DFT results

- BaSrAg6In (space group P3m1, trigonal): PET-MAD-S 1.6 (machine-learned potential) E_form -0.21 eV atom⁻¹
- Rb2RhF6 (space group P-3m1): WC (remark: doubtful: it includes the strain energy of another functional's geometry) E_form -2.33 eV atom⁻¹
- TaCo2Al (space group Fm-3m): DFT-HSE06 (remark: doubtful: it includes the strain energy of another functional's geometry) E_form -0.57 eV atom⁻¹
- ordered In0.25Al0.75As0.5Sb0.5 (space group R3m, rhombohedral): DFT-PBEsol E_form -0.19 eV atom⁻¹
- MnPd4Al5 (space group P4/mmm, tetragonal): DFT-HSE06 (remark: doubtful: it includes the strain energy of another functional's geometry) E_form -0.86 eV atom⁻¹
- IrSn4 (space group P4/nbm, tetragonal): DFT-r2SCAN E_form -0.14 eV atom⁻¹
- Rb2BaCd2Se2S2 (space group Cm, monoclinic): AM05 (remark: doubtful: it includes the strain energy of another functional's geometry) E_form -1.22 eV atom⁻¹
- SrZn2AlSi (space group I4mm, tetragonal): DFT-r2SCAN E_form -0.33 eV atom⁻¹
- Mg2Ag3In (space group P-3m1): DFT-r2SCAN E_form -0.18 eV atom⁻¹
- Ba4Sr3MgSi4 (space group Pm, monoclinic): LAK (remark: doubtful: it includes the strain energy of another functional's geometry) E_form -0.36 eV atom⁻¹
- SrPt2ZnGe (space group I-4m2, tetragonal): DFT-PBEsol E_form -0.69 eV atom⁻¹
- Y4Al5Zn (space group Amm2, orthorhombic): DFT-PBEsol E_form -0.46 eV atom⁻¹
- Ba2TaN3 (space group C2/c, monoclinic): DFT-PBEsol E_form -1.18 eV atom⁻¹
- ordered Hg0.5Zn0.5Te (space group I-42d, tetragonal): DFT (LDA) E_form -0.28 eV atom⁻¹
- ordered In2Si0.25Ge0.75O (space group C2, monoclinic): SevenNet-l3i5 (machine-learned potential) E_form -0.44 eV atom⁻¹
- GdCu2Ge2 (space group I4/mmm): PET-OMat-S (machine-learned potential) E_form -0.51 eV atom⁻¹
- CrAlSe3 (space group Cmc21): vdW-DF-cx (remark: doubtful: it includes the strain energy of another functional's geometry) E_form -0.67 eV atom⁻¹
- NaHgF3 (space group R3c, rhombohedral): r²SCAN+D3(BJ)-ATM E_form -2.15 eV atom⁻¹
- Sr2IrCdIn (space group Cm, monoclinic): MACE-MPA-0 (machine-learned potential) E_form -0.33 eV atom⁻¹
- SrAgVTe3 (space group P21/m, monoclinic): DFT-HSE06 (remark: doubtful: it includes the strain energy of another functional's geometry) E_form -0.95 eV atom⁻¹
- Ba2CaTi3F18 (space group Immm): PET-MAD-S 1.6 (machine-learned potential) E_form -3.91 eV atom⁻¹
- Be3HgTe4 (space group P-43m, cubic): DFT-PBEsol E_form -0.24 eV atom⁻¹
- BiSbGa2O6 (space group Cm, monoclinic): rSCAN (remark: doubtful: it includes the strain energy of another functional's geometry) E_form -1.66 eV atom⁻¹
- TiVFeCo (space group F-43m, cubic): DFT-r2SCAN E_form -0.18 eV atom⁻¹